Compound, Space group, System, Functional, Remark, Result
single F-for-O substitution in a low-density model of amorphous InGaZnO4 at 5.53 g/cm³, -, "O position, pre-defect bond distances (Å): 1.82 (Zn), 1.90 (Ga), 2.21 (In), 2.49 (In), EC − EF = 0, ref. ½F2 and ½O2", HSE, a learned potential made the glass; not checked against measurements; one site in one model, energy of formation for charge state +1 -0.01 eV
bare W(110), -, "tetrakis(dimethylamido)zirconium adsorbed on a full inhibitor layer of aniline (bound by aniline → C6H6N* + ½ H2; 2.0 per nm²), less one molecule per cell,, 1.48 nm² cell", r2SCAN+rVV10, -, minimum Zr(molecule)–W(surface) distance 3.09 Å; minimum N(molecule)–W(surface) distance 2.19 Å; elevation of the precursor's Zr above the highest non-hydrogen atom of the undisturbed layer 0.4 Å; total Bader charge of the adsorbed molecule -0.22 e
rock-salt AlN doped with 33.3 at.% Sc (cation basis), -, "relaxed lattice parameters and positions (zero stress), one Al32Sc16N48 SQS, no configurational averaging", r²SCAN, the same calculation in r2SCAN+rVV10 missed its lab check, energy above the wurtzite phase 163.4 meV per formula unit
polar Pca2₁ phase of ZrO2 with 12.5 cat.% Y and F on 6.25% of anion sites, -, "no applied stress, Zr28Y4O60F4 quasirandom supercell (one configuration), homogeneous reversal via polar-spacer layer interchange", r2SCAN+rVV10, -, mean displacement of the anion sublattice relative to the cation sublattice 0.551 Å; effective charge of an anion over its travel -1.91 e
gas-phase ion-pair formation e⁻ + Ru(EtCp)Me(CO)2 → Ru(EtCp)Me(CO)⁻ + CO⁺ + e⁻, -, -, B2GP-PLYP-D3(BJ)//ωB97X-D3(BJ), not checked against measurements, thermochemical onset at 0 K 14.98 eV
the reactant complex of the gas-phase reaction MoH2Cp2 + SiH3OH → MoH(OSiH3)Cp2 + H2, -, "singlet; second reactant: a molecular model of a lone silanol, in its smallest model; surface modeled: silica", r2SCAN-D4//ωB97X-D3(BJ), not checked against measurements, relative enthalpy ΔH at 298 K (isolated reactants taken as zero) -35.2 kJ mol⁻¹
c-Si, -, "O in an interstitial position (O_i), charge 0, C2 symmetry, local vibrational mode: the highest of 2, an asymmetric Si-O-Si stretch", r²SCAN, -, mode kinetic energy fraction on the defect O 0.81; greater of the fractional contributions to the mode kinetic energy from the 2 Si neighbours 1.61 Å away from the O of the defect 0.10; mode KE fraction on one Si at 1.61 Å from defect O (lower of 2 values) 0.10; displacement angle θ relative to ⟨111⟩ (defect O) 0 °
"Co-doped, O-deficient tetragonal HfO2 (P42/nmc) with Co on 9.38% of cation sites and compensating vacancies on 4.69% of O sites", -, "relaxed lattice parameters and positions (zero stress), one Hf29Co3O61 SQS, no configurational averaging", LDA, "the same calculation in r2SCAN+rVV10 missed its lab check; the tetragonal cell is distorted, and is tetragonal only on average", relative energy with respect to the ferroelectric Pca2_1 phase -37.5 meV per formula unit
free-standing GaSe monolayer with N at the Se site, -, -, HSE, not checked against measurements, "E_f(q = 0), N2 gas and solid Se references 2.63 eV"
4H-SiC, -, "carbon–silicon divacancy (VC–VSi), on a hexagonal C lattice site and a quasi-cubic Si lattice site, total spin moment 0 μB in the -2 charge state and 1 μB in the -3 charge state", r²SCAN, "one charge would lose its carrier to a band; such barriers missed their lab check, and real ones can be far lower", "Eb,n (classical, CC diagram, q = -2 before capture) 0.14 eV; Marcus-theory energy barrier to electron capture, initial charge -2 0.13 eV"
reaction Ir(MeCp)(chd)* → Ir(chd)* + (MeCp)* on Ir(111) precovered with 3.7 NH per nm², -, "1.61 nm² cell, chd: 1,3-cyclohexadiene", r2SCAN+rVV10//rev-vdW-DF2, the same calculation in rev-vdW-DF2 missed its lab check on clean surfaces' barriers; the search may have missed a lower arrangement of the layer; the clean surface's value is doubtful; DFT didn't follow the whole path; it binds differently on the clean surface, "change in transition-state energy from the clean surface, with both energies relative to the gas 1.11 eV"
tetragonal TiBaO3, P4mm, "substitutional Cl impurity at the O site (ClO), Wyckoff site 1b, CN = 2 (Ti), d_avg = 2.05 Å, elemental reservoirs", r2SCAN with HSE06 band edges, the perfect host is probably unstable at 0 K; not checked against measurements, defect formation enthalpy with the Fermi energy at midgap 1.92 eV; ground-state defect charge for EF − EV = Eg/2 1 e
"gas-phase ion-pair formation e⁻ + Ru(C4H6)(CO)2 → Ru(CO)2⁻ + 1,3-C4H6⁺ + e⁻", -, ligand: butadiene, r2SCAN-D4//ωB97X-D3(BJ), not checked against measurements, thermochemical onset at 0 K 9.90 eV
pristine (101) face of TiO2 in the anatase structure, -, "ordered monolayer of the sulfonic acid C12H26O3S (R-SO3H → RSO3* + H*, R = dodecyl, H* on a surface anion), 2-molecule cell, 5.17 molecules/nm²", rev-vdW-DF2, this kind of calculation missed its lab check; such tilts were far too large, average inclination of the tails to the substrate normal 25.5 °
"amorphous Si3N4, surface groups: 4.3 NH2/nm² + 4.3 NH/nm²", -, "reaction N-H* + WCl5 → N-WCl4* + HCl, 1.16 nm² supercell", r2SCAN+rVV10, not checked against measurements; its edge-sharing tetrahedra may be unusually reactive; one patch of a glass that a learned potential made; other bonds change too; the slab has a lower form, reaction energy from the separated reactants to the adsorbed products -2.06 eV; reaction energy from the separated reactants to the separated products -1.94 eV; gaseous product desorption energy 0.11 eV
a Ga dangling bond (backed by three N) with Si in place of the Ga near the interface of Al2O3 on Al0.25Ga0.75N(0001), -, "0.8 Å into the Al0.25Ga0.75N from interface 1, the Ga face, (0001), of Al0.25Ga0.75N against Al2O3", HISS, one site in one model; the same calculation in HSE06 missed its lab check, defect transition level (+1/0) above EV of Al0.25Ga0.75N 3.25 eV
cubic ScAl3, Pm-3m, F in an interstitial position (F_i), RPBE + defect scattering theory, not checked against measurements, specific residual resistivity (dilute limit) 12.2 μΩ cm per at.%
pair of neutral Fe and Mo atoms in vacuum, -, lowest unrestricted SCF solution located, scalar-relativistic r2SCAN, -, expectation value of the total spin-squared operator S² at r = 2 Å 3.95
"AlN, layered hexagonal, buckling suppressed by constraint, cation-site dopants Mg (12.5%) and Zr (12.5%)", -, "relaxed lattice parameters and positions (zero stress), one Al36Mg6Zr6N48 SQS, no configurational averaging", HSE06 on r2SCAN+rVV10 geometries, not checked against measurements, energy above the wurtzite phase 113.4 meV per formula unit
pair of neutral Be and Mn atoms in vacuum, -, most stable electronic state found, scalar-relativistic r2SCAN, -, highest occupied molecular orbital (HOMO) energy at r = 0.35 Å -4.18 eV; highest occupied molecular orbital (HOMO) energy at r = 0.4 Å -3.40 eV; highest occupied molecular orbital (HOMO) energy at r = 0.45 Å -2.79 eV; highest occupied molecular orbital (HOMO) energy at r = 0.5 Å -2.38 eV; highest occupied molecular orbital (HOMO) energy at r = 0.6 Å -2.03 eV; highest occupied molecular orbital (HOMO) energy at r = 0.7 Å -2.01 eV
O2 molecule at an interstitial site in amorphous InGaZnO with an In:Ga:Zn ratio of 1:1:4, -, void-adjacent site average, HISS, "a learned potential made the glass; not checked against measurements, and a related check on crystals missed", effective Hubbard correlation energy U of the defect 0.51 eV
"In-Ga-Zn oxide (amorphous, 5:1:6 metal atomic ratio)", -, "Zn atom (bonded to 5 O at 1.95 to 2.13 Å), sample 1, generated by quenching, no defect introduced", LAK on r2SCAN geometries, such values missed their lab check; a learned potential made the glass, ⁶⁷Zn NQCC (C_Q) 14.3 MHz
zincite (ZnO), -, "vacancy–H complex (V_Zn–H_i), charge 0, spin 1/2, about C1 symmetry, nucleus: Zn with 4 O at 1.94 to 2.00 Å, 2.0 Å from the atom with the most spin, the lower in isotropic coupling's size of 2 such", DD-PBE0 on HSE06 geometries, the isotropic part lacks core polarization, a_iso(⁶⁷Zn) -18.0 MHz; b(⁶⁷Zn) (hyperfine convention A∥ = a + 2b) -1.73 MHz
single Al vacancy at the Al-terminated RhAl(210) surface (CsCl type), -, most stable bulk-truncated termination, PBEsol + transition-state theory with r2SCAN vibrations, the same calculation in r2SCAN missed its lab check on pure metals' adatoms, "log10 of the defect diffusion coefficient along [001] in cm²/s at 300 °C -12.8; log10 of the surface-layer thickness–diffusivity product for mass transport (δD, cm^3 s^-1), 100 °C, along [001], at exact stoichiometry -32.1; log10 of the surface-layer thickness–diffusivity product for mass transport (δD, cm^3 s^-1), 300 °C, along [001], at exact stoichiometry -24.1; log10 of the surface-layer thickness–diffusivity product for mass transport (δD, cm^3 s^-1), 400 °C, along [001], at exact stoichiometry -21.8"